DFT results

Q: What does r²SCAN+rVV10 give for Ba3Si2As4 (11-1) (C2/c) (Ba termination above As)?
A: The mean tensile surface stress (τ_11 + τ_22)/2 is 0.4 N/m.

Q: What does r²SCAN give for chalcopyrite InGaP2 (101) (half a layer of P termination above In)?
A: The mean tensile surface stress (τ_11 + τ_22)/2 is 1.8 N/m.

Q: What does r²SCAN give for ScZrIn2 (102) (P4/mmm) (ScZrIn2 termination above ScZrIn2)?
A: The mean tensile surface stress (τ_11 + τ_22)/2 is 1.4 N/m.

Task: estimate the r²SCAN result for hexagonal Nb5Si3 (10-10) (Si termination above Nb).
Answer: mean tensile surface stress (τ_11 + τ_22)/2 5.2 N/m

Task: estimate the r²SCAN result for the (11-1) surface of RbSO2F (P21/m) (ending in O over SF).
Answer: mean tensile surface stress (τ_11 + τ_22)/2 0.2 N/m

Q: What does r²SCAN give for CuAuSn (101) (I4/mmm) (half a layer of Cu termination above Au)?
A: The mean tensile surface stress (τ_11 + τ_22)/2 is 0.1 N/m.

Task: estimate the r²SCAN result for ε-Fe2N-type W2C (0001) (half a layer of C termination above 3 W).
Answer: mean tensile surface stress (τ_11 + τ_22)/2 2.3 N/m

Q: What does r²SCAN give for Ti5CuSb2 (101) (I4/mcm) (Ti termination above Sb)?
A: The mean tensile surface stress (τ_11 + τ_22)/2 is 1.1 N/m.